crystal & symmetry & system & method & remark & result \\
\hline
MgZnO2 (magnesium zinc oxide) & Pmc21 & Ga-for-Zn substitution (Ga_Zn), ordered compound, μ_i set to the pure elements & r2SCAN with HSE06 band edges & not checked against measurements & defect formation energy with E_F halfway between the VBM and CBM -1.67 eV; thermodynamically stable charge state at E_F = E_VBM + E_g/2 1 e \\
m-HfO2 & - & Al–La defect pair (Al_Hf–La_Hf), charge -2, atom: O with 1 Al at 1.83 Å, 1 Hf at 2.06 Å and 1 La at 2.30 Å, 1.8 Å from the defect & HSE06 ΔSCF on r2SCAN geometries & such values missed their lab check & O 1s XPS chemical shift vs. the equivalent site in the defect-free crystal -1.06 eV; O 1s BE shift referenced to the mean over O sites in the pristine host -1.32 eV \\